Simulation summary

According to DFT (r2SCAN), AgHf (space group No. 129) has a reflectance at 589 nm of 55.13 %, a refractive index at 589 nm of 3.823, an extinction coefficient at 589 nm of 3.290, a refractive index at 193 nm of 1.778 and an extinction coefficient at 193 nm of 1.788. At the HSE06+BSE level, Ca2O8Si3 (space group No. 12) (+1% biaxial strain in the (001) plane) shows a reflectance at 589 nm of 8.650 % and a refractive index at 589 nm of 1.833. At the DFT (r2SCAN) level, F4O2Rb2Te (space group No. 87) (-0.75% uniaxial strain along [100]) shows a reflectance at 589 nm of 4.556 %, a refractive index at 589 nm of 1.543, an extinction coefficient at 589 nm of 0.000, a refractive index at 193 nm of 1.892 and an extinction coefficient at 193 nm of 0.130. At the DFT (r2SCAN) level, Cr2Nb6Sn (space group No. 44) (-1.5% biaxial strain in the (001) plane) shows a reflectance at 589 nm of 61.50 %, a refractive index at 589 nm of 3.586, an extinction coefficient at 589 nm of 4.028, a refractive index at 193 nm of 1.198 and an extinction coefficient at 193 nm of 2.869. At the r²SCAN+rVV10 level, D022 Al3V (space group No. 139) (+3.6% shear strain between [100] and [001]) shows a reflectance at 589 nm of 53.83 %, a refractive index at 589 nm of 5.272, an extinction coefficient at 589 nm of 2.517, a refractive index at 193 nm of 1.101 and an extinction coefficient at 193 nm of 3.292. At the SCAN level, Ba2FePbS6 (space group P4/mmm) shows a reflectance at 589 nm of 40.86 %, a refractive index at 589 nm of 1.659, an extinction coefficient at 589 nm of 2.038, a refractive index at 193 nm of 1.796 and an extinction coefficient at 193 nm of 1.492. At the DFT (r2SCAN) level, BaYAg4 (space group F-43m) shows a reflectance at 589 nm of 58.82 %, a refractive index at 589 nm of 1.625, an extinction coefficient at 589 nm of 2.982, a refractive index at 193 nm of 0.859 and an extinction coefficient at 193 nm of 1.674. According to DFT (PBEsol), CdCoOS (space group No. 129) has a reflectance at 589 nm of 35.02 %, a refractive index at 589 nm of 1.732, an extinction coefficient at 589 nm of 1.788, a refractive index at 193 nm of 1.700 and an extinction coefficient at 193 nm of 1.265.